Formula & Case & Theory & mag. moment on the F (atomic spheres, 7.8 fs) [μ_B] & mag. moment on the F (atomic spheres, 17.3 fs) [μ_B] & mag. moment on the F (atomic spheres, 27.1 fs) [μ_B] & mag. moment on the F (atomic spheres, 41.23 fs) [μ_B] & mag. moment on the F (atomic spheres, 57.56 fs) [μ_B] \\
\hline
F/Ge(100) at a coverage of 1.6 nm⁻² (substrate initially bare with p(2×2) buckled dimers) & recoil ejection of F from the surface, single recoil event of 5.173 eV, outermost F knocked outward at 0° to the surface normal, 1 F-Ge bond to the substrate, 1.28 nm² supercell at 0 K & r²SCAN molecular dynamics & 0.00 & 0.00 & 0.34 & 0.46 & 0.51 \\